| crystal | symmetry | system | theory | remark | result |
|---|---|---|---|---|---|
| In2Ga4N3As3 | P3m1 | neutral gallium vacancy (site 4 of 4), simulation box of 36 atoms | WC | - | DOS near EF (about ±0.4 eV) 0.236 states/eV per atom |
| CrB-type nickel monoboride | - | - | r2SCAN meta-GGA | - | DOS near EF (about ±0.4 eV) 0.289 states/eV per atom |
| WSiC2 | P3m1 | - | AM05 | - | DOS near EF (about ±0.4 eV) 0.350 states/eV per atom |
| Co4HfZrSi4 | P4/mmm | - | r2SCAN meta-GGA | - | DOS near EF (about ±0.4 eV) 0.528 states/eV per atom |
| ordered Si2.5Ge1.5C | R3m | - | GFN1-xTB (tight binding) | - | DOS near EF (about ±0.4 eV) 0.090 states/eV per atom |
| HfTiMo2Si4 | C2/m | neutral B interstitial, 32-atom cell | r2SCAN meta-GGA | - | DOS near EF (about ±0.4 eV) 0.347 states/eV per atom |
| C15 Laves phase BaRh2 | - | - | GGA-PBEsol | - | DOS near EF (about ±0.4 eV) 1.493 states/eV per atom |
| ordered Sn0.2Si0.3Ge0.5 | Cm | indium-on-tin substitution (site 2 of 2), site fraction 1/6 | AM05 | - | DOS near EF (about ±0.4 eV) 0.108 states/eV per atom |
| NiAs-type nickel antimonide | - | - | DFT-LDA | - | DOS near EF (about ±0.4 eV) 0.608 states/eV per atom |
| antiperovskite Sc3InC | - | - | r2SCAN meta-GGA | - | DOS near EF (about ±0.4 eV) 0.212 states/eV per atom; Voigt–Reuss–Hill shear modulus 89.49 GPa; Hill Young's modulus EH 208.7 GPa; elastic constant C11 227.3 GPa; elastic constant C12 42.65 GPa; elastic constant C44 87.64 GPa |
| Ge7C | P3m1 | - | GGA-PBEsol | doubtful | DOS near EF (about ±0.4 eV) 0.124 states/eV per atom |
| Ta2TiC3 | P-3m1 | N substituting for C (next to 3 Ta and 3 Ti), 1 in 12 | DFT-LDA | - | DOS near EF (about ±0.4 eV) 0.330 states/eV per atom |